Crystal, Space group, Method, Average Bader volume of Cs [Å³], Average Bader volume of Au [Å³], Average Bader volume of Cl [Å³]
AuCs4Cl3, Cmmm, r2SCAN+rVV10, 39.9, 49.2, 40.0